{"compound": "reaction Si2H6* → 2 SiH3* on Si-terminated CoSi2(111) precovered with 16.1 Si per nm²", "system": "simulation cell of 1.12 nm² in the surface plane", "method": "r²SCAN+rVV10//rev-vdW-DF2", "remark": "the same calculation in rev-vdW-DF2 missed its lab check on clean surfaces' barriers", "intrinsic activation energy of the surface step, from the adsorbed reactant [eV]": 1.00, "reverse activation barrier from the separately adsorbed products [eV]": 2.41, "apparent activation energy relative to the gas-phase reactant [eV]": 0.66, "change in apparent activation energy relative to the clean surface, both measured from the gas phase [eV]": 0.27}
{"compound": "monoclinic HfO2", "space_group": "P21/c", "system": "defect pair of interstitial fluorine and fluorine substituting for oxygen (F_i–F_O), charge +1, spin 1/2, on the O site with 3 Hf at a mean 2.08 Å, about C1 symmetry, nucleus: Hf with 7 O at 2.05 to 2.24 Å, 3.06 Å from the atom with the most spin", "method": "HSE06", "remark": "a lower, rearranged state exists; the isotropic part lacks core polarization", "smallest-magnitude principal value of the ¹⁷⁷Hf hyperfine tensor [MHz]": -6.15, "¹⁷⁷Hf A-tensor eigenvalue of intermediate magnitude [MHz]": -6.48, "¹⁷⁷Hf A-tensor eigenvalue of largest magnitude [MHz]": -6.89}
{"compound": "gaseous Pd(O2CH)", "system": "name: (formato)palladium", "method": "ωB97M-V//ωB97X-D3(BJ)", "ground-state multiplicity": 2}
{"compound": "clean (110) surface of molybdenum", "system": "reaction MoCl5 → MoCl5* (between the inhibitors) at a full inhibitor layer of 1-octanethiol (bound by OctSH → C8H17S* + ½ H2; 5.9 per nm²), less one molecule per cell,, lateral cell area: 1.54 nm²", "method": "r²SCAN+rVV10", "remark": "not checked against measurements; the inhibitors move aside, over an unknown barrier; the reference layer relaxed to a lower form", "final-state energy with products adsorbed, relative to reactants at infinite separation [eV]": -4.29}
{"compound": "α-AlF3(11-20)", "system": "top Al atom (originally bonded to 5 F) carrying 1 CO, 1.39 nm² cell", "method": "r²SCAN+rVV10", "Bader atomic charge of Al [e]": 2.64, "overall QTAIM (Bader) charge of the ligands [e]": 0.02, "outward displacement of the Al atom [angstrom]": 0.07, "smallest bond length linking the aluminum atom to the surface [angstrom]": 1.81, "residual coordination number of the Al atom to the surface": 4}
{"compound": "Nb(110) with 0.8 Cl/nm² on the terrace", "system": "etch step *NbO + *Cl → NbOCl(g) (the Nb is an adatom, and takes Cl from the terrace), lateral cell area of 1.23 nm²", "method": "RPBE//r²SCAN+rVV10", "remark": "not checked against measurements; its electronic state is in doubt; the saddle may be that of another motion", "activation energy Ea [eV]": 0.36, "reverse barrier from an intermediate [eV]": 0.20}
{"compound": "gaseous ScCl2I⁺", "system": "doublet, cation of: dichloroiodoscandium", "method": "ωB97X-D3(BJ)", "stockholder (Hirshfeld) charge on Sc [e]": 0.83, "least positive chlorine partial atomic charge (Hirshfeld) [e]": -0.11, "maximum Hirshfeld atomic charge q_max(Cl) [e]": -0.08, "stockholder (Hirshfeld) charge on I [e]": 0.36, "Hirshfeld spin density on Sc": 0.01, "lowest integrated spin density on a single Cl atom (Hirshfeld partitioning)": 0.00}
{"compound": "alpha-quartz SiO2", "space_group": "P3221", "system": "Ce on Si's site", "method": "HSE06", "remark": "less sure for a partly filled d or f shell; the host's gap may be too narrow; not checked against measurements", "ε(0/−) − Ev [eV]": 4.76, "Ec − ε(0/−) [eV]": 3.06}